Q: What does r2SCAN give for tetragonal Ti5VGa2 in P-4m2?
A: The total magnetic moment per atom is 0.00 Bohr magnetons per atom.

Task: estimate the r2SCAN result for tetragonal Ba2Zn4In3Ge in P-4m2.
Answer: product of resistivity and electron mean free path along the least favourable axis 36.5 ×10⁻¹⁶ Ω m²